Formula & Space group & Method & Mixing enthalpy with respect to R-3m Nb$_2$V$_3$Al and R-3m Nb$_2$Ta$_3$Al [meV atom⁻¹] \\
\hline
Nb$_2$Ta$_2$VAl & C2/m & RPA@r²SCAN & -6.922 \\